Simulation summary

Within DFT (PBEsol), Cd₃MgCu₂O₆ (P31m, #157) is found to have a formation energy of -0.99 eV/atom. LuVAg (Fmm2, #42) was studied in DFT (PBEsol), where its formation energy equals 0.20 eV/atom. InBPAs (P-4m2) was studied in PET-MAD-S 1.6 (machine-learned potential), where its formation energy equals 0.00 eV/atom. SbAlNP (P3m1) was studied in r2SCAN+D3(BJ) (remark: doubtful: it includes the strain energy of another functional's geometry), where its formation energy equals -0.05 eV/atom. Within DFT (r2SCAN), GeSc₂SeTe₃ (Imm2, #44) is found to have a formation energy of -1.02 eV/atom. Within PET-OMAD-S (machine-learned potential), 4H-zinc sulfide (P63mc before relaxation) is found to have a formation energy of -0.83 eV/atom. Experiment gives ZnS (β, F-43m) a formation enthalpy of -203 kJ/mol. YScBN₃ (P3m1, #156) was studied in DFT (r2SCAN) (remark: doubtful: it includes the strain energy of another functional's geometry), where its formation energy equals -0.69 eV/atom. IrCoNi₂Si₈ (Cm, #8) was studied in DFT (PBE), where its formation energy equals -0.44 eV/atom.